{"compound": "W3Fe5", "space_group": "P4/mmm", "system": "at 1.5 GPa", "method": "DFT (r2SCAN)", "cell parameter a [Å]": 2.986, "unit-cell parameter c [Å]": 11.68, "mass per unit volume [g cm⁻³]": 13.25, "avg. NN distance rNN [Å]": 2.543, "shortest W–neighbor distance in the first coordination shell [Å]": 2.584, "longest W bond length in the first coordination shell [Å]": 3.039}
{"compound": "GaAgPd₄P", "space_group": "P4/mmm, no. 123", "method": "DFT (r2SCAN)", "density of states N(E) averaged over approximately EF ± 0.2 eV [states/eV per atom]": 0.403}
{"compound": "AuAg₃O₂", "space_group": "R3̄m, no. 166", "method": "LAK", "volume per atom [Å³ per atom]": 19.2}
{"compound": "PbSnGeTe₃", "space_group": "Cc, no. 9", "method": "DFT (r2SCAN)", "longitudinal sound velocity vl (polycrystalline) [km s⁻¹]": 2.798, "transverse elastic wave velocity in the polycrystal [km s⁻¹]": 1.623, "Debye temperature ΘD from the average sound velocity [K]": 167.8}
{"compound": "IrSnSe4", "space_group": "C2/m", "system": "+0.8% biaxial strain in the (100) plane", "method": "DFT (r2SCAN)", "density of states N(E) averaged over approximately EF ± 0.2 eV [states/eV per atom]": 0.622}
{"compound": "Zn4O3S", "space_group": "I-42m", "system": "at 12 GPa", "method": "DFT (PBEsol)", "minimum optical phonon frequency ω_min at the Γ point (imaginary modes negative) [cm⁻¹]": 96.64}
{"compound": "FeRh₂Hf", "space_group": "P4/mmm, no. 123", "method": "DFT-LDA", "remark": "not the ground state; doubtful: it relaxed to a cell whose proportions differ from the given one's by over 8%", "volume per atom [Å³ per atom]": 13.9}
{"compound": "Heusler InCu₂Sc", "space_group": "Fm3̄m, no. 225", "system": "under biaxial strain of +2% in the (001) plane, other dimensions fixed", "method": "r²SCAN+D3(BJ)-ATM+SOC", "theoretical band gap [eV]": 0.00}
{"compound": "AlNiFeTi", "space_group": "F4̄3m, no. 216", "system": "under biaxial strain of +4.5% in the (001) plane, other dimensions fixed", "method": "EAM (force field)", "remark": "without LO-TO splitting", "highest optical phonon frequency at Γ [cm⁻¹]": 234}
{"compound": "NaCl-type MgSe", "system": "uniaxially strained by +3.6% along [001], zero transverse strain", "method": "r²SCAN+D3(BJ)", "static dielectric constant ε0": 21.0}
{"compound": "AlGaB₂N₄", "space_group": "R3m, no. 160", "method": "PET-MAD-S 1.6 (machine-learned potential)", "volume per atom [Å³ per atom]": 8.4}
{"compound": "AgEu₄As", "space_group": "Cmmm, no. 65", "method": "HSE06+D3(BJ)", "bulk modulus B [GPa]": 28}
{"compound": "SiSbH", "space_group": "R3m, no. 160", "method": "HSE06+D3(BJ)", "remark": "doubtful", "mh* (harmonic average over directions) [m₀]": 0.229}
{"compound": "wurtzite GaSb", "space_group": "P6₃mc, no. 186", "method": "PET-OMat-S (machine-learned potential)", "E − EZB [meV per atom]": 3.29}
{"compound": "orthorhombic Cu₂GeSe₃", "system": "+0.5% (010) biaxial strain", "method": "WC", "theoretical band gap [eV]": 0.00, "experiment": "unstrained Cu2GeSe3 (Imm2): band gap = 0.8 eV (thermal gap)"}
{"compound": "BSe", "space_group": "R3̄m, no. 166", "system": "+1.6% (0001) biaxial strain", "method": "PET-MAD-S 1.6+D3(BJ) (machine-learned potential)", "strain energy [meV per atom]": 6.287, "average in-plane stress (tensile positive) [GPa]": 3.985}